With MACE-MPA-0 (machine-learned potential), we obtain for monoclinic MoPt2Pd2 (C2/m, No. 12) a bulk modulus B0 of 245 GPa.